Relaxed structures from a DFT study of these cases, among others:
- the reaction 1/2 F2(g) → F(surface) on initially bare GaN(10-10), after adsorbing 2.0 F per nm²
- the reaction F(g) → F(surface) on initially bare GaN(10-10), after adsorbing 2.0 F per nm²
- the reaction HF(g) → F(surface) + 1/2 H2(g) on initially bare GaN(10-10), after adsorbing 2.0 F per nm²
- the reaction 1/2 F2(g) → F(surface) on initially bare GaN(10-10), after adsorbing 4.1 F per nm²
- the reaction F(g) → F(surface) on initially bare GaN(10-10), after adsorbing 4.1 F per nm²
- the reaction HF(g) → F(surface) + 1/2 H2(g) on initially bare GaN(10-10), after adsorbing 4.1 F per nm²
- the reaction 1/2 F2(g) → F(surface) on initially bare GaN(10-10), after adsorbing 6.1 F per nm²
- the reaction F(g) → F(surface) on initially bare GaN(10-10), after adsorbing 6.1 F per nm²

They can include metastable forms and reference structures, such as a clean host or a free molecule. Learned potentials proposed many of the starting structures, and made any amorphous part.

The surface at one coverage (F12Ga48N48), relaxed in r2SCAN+rVV10 with the first 48 atoms held:
108
Lattice="10.8451 0 0 -4.9375 9.0948 0 0 0 29" pbc="T T F"
N 8.517 0.959 2
N 0.464 2.475 2
N 3.256 3.991 2
N 6.048 5.507 2
N -2.005 7.022 2
N 0.787 8.538 2
Ga 1.319 0.9 2.248
Ga 4.111 2.416 2.248
Ga 6.903 3.932 2.249
Ga -1.15 5.448 2.248
Ga 1.642 6.963 2.248
Ga 4.434 8.479 2.248
Ga 6.825 0.746 2.797
Ga -1.228 2.262 2.797
Ga 1.564 3.777 2.797
Ga 4.356 5.293 2.797
Ga -3.697 6.809 2.797
Ga -0.904 8.325 2.797
N 3.105 0.939 2.881
N 5.897 2.455 2.882
N -2.155 3.97 2.882
N 0.637 5.486 2.881
N 3.429 7.002 2.881
N -4.624 8.518 2.881
N 7.118 0.207 4.729
N -0.935 1.723 4.729
N 1.857 3.238 4.729
N 4.649 4.754 4.729
N -3.404 6.27 4.729
N -0.612 7.786 4.729
Ga -0.011 0.02 4.779
Ga 2.781 1.536 4.779
Ga 5.574 3.052 4.779
Ga -2.48 4.567 4.779
Ga 0.313 6.083 4.779
Ga 3.105 7.599 4.779
N 1.699 0.199 5.649
Ga 8.215 1.515 5.622
N 4.491 1.715 5.649
Ga 0.163 3.03 5.622
N 7.283 3.232 5.65
Ga 2.955 4.546 5.622
N -0.77 4.747 5.649
Ga 5.747 6.062 5.622
N 2.023 6.262 5.649
Ga -2.306 7.577 5.622
N 4.815 7.778 5.649
Ga 0.486 9.093 5.622
Ga 1.365 0.75 7.505
N 8.55 0.966 7.479
Ga 4.184 2.287 7.492
N 0.443 2.47 7.483
Ga 7.012 3.828 7.511
N 3.256 3.992 7.466
Ga -1.108 5.291 7.532
N 6.055 5.514 7.452
Ga 1.718 6.829 7.512
N -2.034 7.003 7.486
Ga 4.547 8.351 7.521
N 0.79 8.535 7.468
Ga 6.824 0.794 8.231
Ga 1.515 3.838 8.246
Ga 4.362 5.336 8.267
Ga -0.956 8.356 8.255
N 3.106 0.959 8.366
N 5.898 2.465 8.403
N 8.671 3.972 8.441
N 0.636 5.528 8.433
N 3.418 7.003 8.438
N -4.63 8.551 8.433
Ga -1.232 2.286 8.513
Ga 7.123 6.819 8.537
F 7.292 0.104 9.943
F 1.911 3.119 9.928
F -0.478 7.688 9.945
F 4.635 4.566 9.976
Ga 2.816 1.345 10.243
N 7.276 6.045 10.209
N -0.909 1.712 10.328
Ga 5.719 2.922 10.258
Ga 0.245 5.937 10.325
Ga 3.361 7.47 10.321
Ga 0.049 0.021 10.371
Ga -2.475 4.572 10.394
N 1.734 0.217 11.13
N 4.374 1.917 11.095
N -0.763 4.691 11.136
N 1.892 6.543 11.179
N 4.874 7.822 11.228
N 7.29 3.137 11.271
Ga 8.433 1.599 11.534
Ga -0.055 3.05 11.582
Ga 6.178 6.556 11.589
N 4.268 1.569 12.369
N 1.889 6.557 12.429
F 7.544 0.39 12.464
F 1.471 2.969 12.451
F 5.565 5.056 12.596
F -0.842 7.7 12.55
Ga -2.359 8.634 12.613
F 9.581 2.304 12.881
Ga 6.387 3.354 12.981
F -3.609 7.216 13.011
N 4.979 2.049 13.281
N 1.891 6.554 13.546
F 2.719 0.265 14.282
F 7.279 3.651 14.435
Ga 4.537 0.915 15.147

The surface at one coverage (F18Ga48N48), relaxed in r2SCAN+rVV10 with the first 48 atoms held:
114
Lattice="10.8451 0 0 -4.9375 9.0948 0 0 0 29" pbc="T T F"
N 8.517 0.959 2
N 0.464 2.475 2
N 3.256 3.991 2
N 6.048 5.507 2
N -2.005 7.022 2
N 0.787 8.538 2
Ga 1.319 0.9 2.248
Ga 4.111 2.416 2.248
Ga 6.903 3.932 2.249
Ga -1.15 5.448 2.248
Ga 1.642 6.963 2.248
Ga 4.434 8.479 2.248
Ga 6.825 0.746 2.797
Ga -1.228 2.262 2.797
Ga 1.564 3.777 2.797
Ga 4.356 5.293 2.797
Ga -3.697 6.809 2.797
Ga -0.904 8.325 2.797
N 3.105 0.939 2.881
N 5.897 2.455 2.882
N -2.155 3.97 2.882
N 0.637 5.486 2.881
N 3.429 7.002 2.881
N -4.624 8.518 2.881
N 7.118 0.207 4.729
N -0.935 1.723 4.729
N 1.857 3.238 4.729
N 4.649 4.754 4.729
N -3.404 6.27 4.729
N -0.612 7.786 4.729
Ga -0.011 0.02 4.779
Ga 2.781 1.536 4.779
Ga 5.574 3.052 4.779
Ga -2.48 4.567 4.779
Ga 0.313 6.083 4.779
Ga 3.105 7.599 4.779
N 1.699 0.199 5.649
Ga 8.215 1.515 5.622
N 4.491 1.715 5.649
Ga 0.163 3.03 5.622
N 7.283 3.232 5.65
Ga 2.955 4.546 5.622
N -0.77 4.747 5.649
Ga 5.747 6.062 5.622
N 2.023 6.262 5.649
Ga -2.306 7.577 5.622
N 4.815 7.778 5.649
Ga 0.486 9.093 5.622
N 8.543 0.974 7.445
N 0.426 2.45 7.428
Ga 1.353 0.764 7.486
Ga 4.25 2.293 7.534
Ga 6.973 3.794 7.537
N 3.301 3.992 7.505
Ga -1.096 5.301 7.492
N 6.055 5.519 7.478
Ga 1.712 6.811 7.528
N -2.017 7.015 7.463
Ga 4.506 8.356 7.522
N 0.786 8.525 7.486
Ga 1.546 3.744 8.227
Ga 6.852 0.768 8.28
N 3.083 0.976 8.344
N 0.64 5.419 8.347
Ga 4.341 5.383 8.325
Ga -0.948 8.384 8.264
N 8.656 4.029 8.426
Ga -3.707 6.841 8.44
N -4.633 8.538 8.425
Ga -1.248 2.305 8.468
N 5.941 2.442 8.504
N 3.394 7.044 8.462
F 1.658 2.945 9.92
F 7.444 0.297 10.003
F -1.226 7.766 10.006
F 5.01 5.097 10.065
F 1.088 7.446 10.106
Ga 10.786 0.074 10.25
Ga 2.962 1.457 10.19
N -0.862 1.701 10.161
Ga -2.505 4.69 10.251
Ga 0.526 5.625 10.257
N -3.445 6.361 10.301
F 3.979 3 10.438
Ga 2.997 7.443 10.397
F 4.865 0.804 10.495
Ga 5.865 2.45 10.548
N 2.383 5.49 10.88
N -0.845 4.843 11.14
N 1.778 0.341 11.202
N 4.734 7.832 11.193
N 7.467 3.284 11.269
Ga 5.854 6.334 11.397
Ga -2.527 7.608 11.467
Ga 9.23 2.466 11.607
N 2.598 4.825 11.898
F 2.367 7.832 12.313
N 1.194 1.041 12.365
F 5.382 2.401 12.431
F 5.511 5.047 12.671
F -1.239 7.2 12.664
F -3.934 7.308 12.742
F 8.61 1.067 12.81
N 2.785 4.18 12.8
Ga 4.035 8.374 12.886
Ga 6.764 3.619 13.042
Ga -0.928 5.154 12.981
F -0.959 3.173 13.194
N 1.887 0.912 13.399
F -2.741 5.067 13.398
F 0.35 5.496 14.088
N 2.408 0.887 14.397
F 4.536 7.867 14.445
F 6.848 3.049 14.662
